First-principles data

rev-vdW-DF2 run on cluster of 5 Nb atoms on a WS2 monolayer, lowest form found, unreacted with the surface (remark: the same calculation in r2SCAN+rVV10 missed its lab check) finished: formation energy per atom relative to the bulk metal = 2.42 eV, binding energy relative to separate adsorbed clusters of 3 and 2 atoms (positive if bound) = 3.73 eV
PBEsol run on a 3-atom Au cluster on bare InP(110), lowest form found, unreacted with the surface (remark: the same calculation in r2SCAN+rVV10 missed its lab check) finished: formation energy per atom relative to the bulk metal = 0.54 eV, binding energy per atom relative to free atoms (positive = bound) = 3.19 eV
rev-vdW-DF2 run on Nb_2 supported on CH3-passivated Si(111), every top-layer Si atom capped by a single CH3, lowest form found, unreacted with the surface (remark: the same calculation in r2SCAN+rVV10 missed its lab check; rests on an intact structure that is metastable against reacting with the surface) finished: formation energy per atom relative to the bulk metal = 4.57 eV
PBEsol run on a 3-atom Mg cluster on bare β-Si3N4(0001), lowest form found, unreacted with the surface (remark: the same calculation in r2SCAN+rVV10 missed its lab check; the surface is metastable, as it has a lower form) finished: formation energy per atom relative to the bulk metal = -1.44 eV, binding energy per atom relative to free atoms (positive = bound) = 3.15 eV
r2SCAN+rVV10 run on a 6-atom Au cluster on TiN(111), with a full layer of F in the places of the next N, lowest form found, unreacted with the surface (remark: this method missed its lab check; a larger cell may hold a lower, longer shape; an idealized termination) finished: formation energy per atom relative to the bulk metal = 1.50 eV, binding energy per atom relative to free atoms (positive = bound) = 2.32 eV
r2SCAN+rVV10 run on Nb_4 cluster on the bare buckled-dimer Ge(100) surface in its p(2×2) cell, lowest form found, unreacted with the surface (remark: this method missed its lab check; an atom lies within the surface; the flat form isn't level) finished: formation energy per atom relative to the bulk metal = 0.74 eV, binding energy per atom relative to free atoms (positive = bound) = 6.02 eV
PBEsol run on adsorbed rhodium cluster of 5 atoms on clean monoclinic ZrO2(-111), lowest form found, unreacted with the surface (remark: the same calculation in r2SCAN+rVV10 missed its lab check) finished: formation energy per atom relative to the bulk metal = 2.03 eV, binding energy per atom relative to free atoms (positive = bound) = 4.65 eV, binding energy relative to separate adsorbed clusters of 3 and 2 atoms (positive if bound) = 2.55 eV
RPBE run on supported Pd_6 cluster on bare NiAl(110), lowest form found, unreacted with the surface (remark: the same calculation in r2SCAN+rVV10 missed its lab check; a larger cell may hold a lower, longer shape; this method wrongly makes the bulk metal magnetic) finished: formation energy per atom relative to the bulk metal = -0.19 eV
PBEsol run on Pd_5 cluster on α-cristobalite SiO2(101) (2.4 OSiMe3/nm², 2.4 OH/nm²), lowest form found, unreacted with the surface (remark: the same calculation in r2SCAN+rVV10 missed its lab check; may include a change of the surface itself; an atom lies within the surface; the program warned about an electronic state; a cluster reacted with the surface in this method; the flat form isn't level) finished: formation energy per atom relative to the bulk metal = 1.94 eV, binding energy per atom relative to free atoms (positive = bound) = 2.51 eV
r2SCAN+rVV10 run on cluster of 2 Mg atoms on adsorbate-free tetragonal W2N(001) isostructural with β-Mo2N, lowest form found, unreacted with the surface (remark: this method missed its lab check; the slab's magnetism may be an artefact; a cluster changed between flat and heaped in this method; the heaped form may be barely stable, or a saddle; the surface is metastable, as it has a lower form) finished: formation energy per atom relative to the bulk metal = -0.52 eV, binding energy per atom relative to free atoms (positive = bound) = 2.33 eV
PBEsol run on cluster of 3 rhodium atoms on hydroxylated monoclinic HfO2(-111) with terminal and bridging OH densities of 2.3 and 2.3 per nm², lowest form found, unreacted with the surface (remark: the same calculation in r2SCAN+rVV10 missed its lab check; rests on an intact structure that is metastable against reacting with the surface) finished: formation energy per atom relative to the bulk metal = 2.90 eV, binding energy per atom relative to free atoms (positive = bound) = 3.78 eV
PBEsol run on 1T-SnS2-monolayer-supported Zn6 cluster, lowest form found, unreacted with the surface (remark: the same calculation in r2SCAN+rVV10 missed its lab check) finished: formation energy per atom relative to the bulk metal = 0.60 eV, binding energy per atom relative to free atoms (positive = bound) = 0.98 eV, binding energy relative to separate adsorbed clusters of 4 and 2 atoms (positive if bound) = 0.59 eV, binding energy relative to separate adsorbed clusters of 3 and 3 atoms (positive if bound) = 0.51 eV